First-principles data

r2SCAN gives NpRh4Zn3 (P4/mmm) a second-largest principal plasma energy ħω_p as a fraction of the largest of 1, a flat-surface solar absorptance of 44 %, a daylight transmittance at a film thickness of 200 nm of 0.00 %, a −ε_1/ε_2 at 555 nm of 0.00, an optical reflectivity at a wavelength of 555 nm of 49 % and a difference in reflectivity between polarization directions at a wavelength of 555 nm of 2 points.
r2SCAN gives HoAu3Al7 (R-3c) a second-largest principal plasma energy ħω_p as a fraction of the largest of 1, a flat-surface solar absorptance of 43 %, a daylight transmittance at a film thickness of 10 nm of 14 %, a −ε_1/ε_2 at 633 nm of 0.00, an optical reflectivity at a wavelength of 633 nm of 58 % and a difference in reflectivity between polarization directions at a wavelength of 633 nm of 0 points.
r2SCAN+rVV10 gives dinickel nitride (P4/mmm) a second-largest principal plasma energy ħω_p as a fraction of the largest of 0.74, a flat-surface solar absorptance of 43 %, a daylight transmittance at a film thickness of 10 nm of 27 %, a −ε_1/ε_2 at 633 nm of 0.00, an optical reflectivity at a wavelength of 633 nm of 47 % and a difference in reflectivity between polarization directions at a wavelength of 633 nm of 8 points.
r2SCAN predicts that Pt4Au5 (I4/mmm) has a second-largest principal plasma energy ħω_p as a fraction of the largest of 0.89, a flat-surface solar absorptance of 30 %, a −ε_1/ε_2 at 1550 nm of 1.08, an optical reflectivity at a wavelength of 1550 nm of 84 % and a difference in reflectivity between polarization directions at a wavelength of 1550 nm of 3 points.
r2SCAN predicts that La2CuBi4 (P-4m2) has a second-largest principal plasma energy ħω_p as a fraction of the largest of 1, a flat-surface solar absorptance of 45 %, a daylight transmittance at a film thickness of 10 nm of 34 %, a −ε_1/ε_2 at 633 nm of 0.00, an optical reflectivity at a wavelength of 633 nm of 42 % and a difference in reflectivity between polarization directions at a wavelength of 633 nm of 1 points.
r2SCAN+rVV10 gives CaBi2 (Cmcm) a second-largest principal plasma energy ħω_p as a fraction of the largest of 0.95, a flat-surface solar absorptance of 35 %, a daylight transmittance at a film thickness of 10 nm of 26 %, a −ε_1/ε_2 at 1064 nm of 0.46, an optical reflectivity at a wavelength of 1064 nm of 74 % and a difference in reflectivity between polarization directions at a wavelength of 1064 nm of 19 points.
r2SCAN+D4 gives TiTe5 (Cmcm) (remark: only rough, in a semimetal) a second-largest principal plasma energy ħω_p as a fraction of the largest of 0.91.
r2SCAN predicts that PtTi3N2 (P6_3/mmc) has a second-largest principal plasma energy ħω_p as a fraction of the largest of 1, a flat-surface solar absorptance of 37 %, a daylight transmittance at a film thickness of 10 nm of 25 %, a −ε_1/ε_2 at 633 nm of 0.35, an optical reflectivity at a wavelength of 633 nm of 59 % and a difference in reflectivity between polarization directions at a wavelength of 633 nm of 6 points.
r2SCAN gives Nb6RhPd (P4/mmm) a second-largest principal plasma energy ħω_p as a fraction of the largest of 1, a flat-surface solar absorptance of 30 %, a daylight transmittance at a film thickness of 10 nm of 9 %, a −ε_1/ε_2 at 633 nm of 0.37, an optical reflectivity at a wavelength of 633 nm of 74 % and a difference in reflectivity between polarization directions at a wavelength of 633 nm of 0 points.
r2SCAN gives ZrFe3Ge2 (P63/mmc) a second-largest principal plasma energy ħω_p as a fraction of the largest of 1, a flat-surface solar absorptance of 43 %, a daylight transmittance at a film thickness of 10 nm of 26 %, a −ε_1/ε_2 at 300 nm of 0.00, an optical reflectivity at a wavelength of 300 nm of 39 % and a difference in reflectivity between polarization directions at a wavelength of 300 nm of 3 points.
r2SCAN gives Rh5Ge3 (Pbam) a second-largest principal plasma energy ħω_p as a fraction of the largest of 0.94, a flat-surface solar absorptance of 43 %, a daylight transmittance at a film thickness of 10 nm of 20 %, a −ε_1/ε_2 at 250 nm of 0.00, an optical reflectivity at a wavelength of 250 nm of 38 % and a difference in reflectivity between polarization directions at a wavelength of 250 nm of 8 points.
r2SCAN+rVV10 predicts that Sc7Ga2Te2 (Imm2) has a second-largest principal plasma energy ħω_p as a fraction of the largest of 0.53, a flat-surface solar absorptance of 52 %, a daylight transmittance at a film thickness of 10 nm of 32 %, a −ε_1/ε_2 at 633 nm of 0.00, an optical reflectivity at a wavelength of 633 nm of 47 % and a difference in reflectivity between polarization directions at a wavelength of 633 nm of 5 points.
r2SCAN predicts that Rb3Au4 (Cmcm) has a second-largest principal plasma energy ħω_p as a fraction of the largest of 0.62, a flat-surface solar absorptance of 58 %, a daylight transmittance at a film thickness of 10 nm of 50 %, a −ε_1/ε_2 at 633 nm of 0.00, an optical reflectivity at a wavelength of 633 nm of 35 % and a difference in reflectivity between polarization directions at a wavelength of 633 nm of 26 points.
r2SCAN+rVV10 predicts that CaIn2Sb2 (P6_3/mmc) (remark: only rough, in a semimetal) has a second-largest principal plasma energy ħω_p as a fraction of the largest of 0.64.
r2SCAN predicts that ScPtGe (Pnma) has a second-largest principal plasma energy ħω_p as a fraction of the largest of 0.72, a flat-surface solar absorptance of 49 %, a daylight transmittance at a film thickness of 10 nm of 34 %, a −ε_1/ε_2 at 633 nm of 0.00, an optical reflectivity at a wavelength of 633 nm of 44 % and a difference in reflectivity between polarization directions at a wavelength of 633 nm of 15 points.
r2SCAN+rVV10 gives SrRhAl4 (Pmma) a second-largest principal plasma energy ħω_p as a fraction of the largest of 0.88, a flat-surface solar absorptance of 46 %, a daylight transmittance at a film thickness of 10 nm of 18 %, a −ε_1/ε_2 at 633 nm of 0.00, an optical reflectivity at a wavelength of 633 nm of 56 % and a difference in reflectivity between polarization directions at a wavelength of 633 nm of 6 points.